Calculated properties

crystal  space group  case  functional  remark  result
BaLaLuO₂  #123  SL with (m, n) = (1, 1)  r²SCAN  -  computed band gap 0.0 eV
ordered InSe₀.₅S₀.₅  #10  SL with (m, n) = (1, 1)  GGA-PBEsol  doubtful: it relaxed to a cell whose proportions differ from the given one's by over 8%  onset of strong absorption (10 per μm) 1.605 eV; reflectance at 589 nm 42.41 %; refractive index at 589 nm 4.466; extinction coefficient at 589 nm 1.070; refractive index at 193 nm 1.544; extinction coefficient at 193 nm 2.243